Calculated properties

Compound	Space group	System	Functional	net magnetic moment μ [Bohr magnetons per atom]
A15 V3Ge	Pm-3n	on the lattice of V3Si	MS2	0.10
Ca3MnSi2O8	C2/c	-	r2SCAN	0.36
WVS2Se2	P-6m2	-	revPBE	0.12
MnSe	Cmc21	-	PBE	0.00